First-principles data

1. copper gallium ditelluride in I41/amd, tetragonal: PET-MAD-S 1.6 (machine-learned potential) heat of formation -0.09 eV atom⁻¹ [measured: CuGaTe2 (I-42d): formation enthalpy -168.2 kJ/mol]
2. CdGa2SnO6 in P-6m2, hexagonal: MACE-MPA-0 (machine-learned potential) heat of formation -1.36 eV atom⁻¹